| Compound | System | Functional | Remark | log10 of the uptake selectivity for Ru(0001) over SiO₂ (ratio of rates) at 150 °C | log10 of the uptake selectivity for Ru(0001) over SiO₂ (ratio of rates) at 250 °C | log10 of the uptake selectivity for Ru(0001) over SiO₂ (ratio of rates) at 350 °C |
|---|---|---|---|---|---|---|
| bare Ru(0001) versus amorphous SiO2 with 4.1 OH per nm² | initial uptake of bis(2,4-dimethylpentadienyl)ruthenium after the inhibitor bis(dimethylamino)dimethylsilane (100 Pa; a full layer wherever it stays), precursor at 10 Pa | transition-state theory on optB88-vdW//r2SCAN+rVV10 (no better than guessing on published processes) | r2SCAN+rVV10 missed its lab check on sticking probabilities; first steps on ideal surfaces, not a film's selectivity; one patch of a glass that a learned potential made; the slab has a lower form; this approach missed its lab check on selectivity; uptake on Ru(0001) may be too high; uptake on SiO2 is rough | -4.1 | -4.1 | -3.6 |